First-principles data

Q: What does MACE-MPA-0 (machine-learned potential) give for neutral vanadium on the Mg site (site 1 of 2) in tetragonal VGaMg2P4 (#82) (pure-element reservoirs, 32-atom supercell)?
A: The defect formation energy is 0.85 eV.

Q: What does PET-OMat-S (machine-learned potential) give for a neutral vacancy on the Ca sublattice (VCa) in monoclinic CaSb2 (#11) (antimony-rich, 24 atoms/cell)?
A: The defect formation energy is 0.51 eV.

Q: What does PBEsol give for a neutral interstitial O atom (O_i) in tetragonal Pb2F2ClBr (#99) (pure-element reservoirs, 24-atom supercell)?
A: The defect formation energy is 1.04 eV.

Q: What does PBE give for a neutral N self-interstitial (N_i) in monoclinic In5BN6 (#8) (pure-element reservoirs, 36-atom supercell)?
A: The defect formation energy is 2.10 eV.